First-principles data

crystal; space group; case; method; remark; result
hexagonal La2O3; P-3m1; N_O–N_O pair, charge +2, at a 6-fold site of O and a 4-fold site of O, Cs symmetry; RPBE at r²SCAN's lattice; -; bond length N-N (at the defect) 1.267 Å
AlN (aluminum nitride); -; Hf_Al–N_i pair, charge 0, Cs symmetry; r²SCAN; -; "bond length N-N (at the defect) 1.491 Å; net spin moment 0 μB"
pristine monoclinic HfO2(001); -; N atom (bonded to N, and to Hf of the surface) of intact adsorbed N2, coverage 0.95 per nm²; r²SCAN+rVV10; the surface is metastable, as it has a lower form; "bond length N-N 1.09 Å; bond length N-Hf (to the surface) 2.53 Å; height above the adsorbate-free surface's top heavy atom 1.3 Å"